Computed values

rev-vdW-DF2 predicts that cyclo[C(CHCH2)CHCHCHCHCH](ads) on Ru(0001) has a d_min(C–Ru), adsorbate C to surface Ru of 2.14 Å and a longest C–C bond in the adsorbed species of 1.46 Å.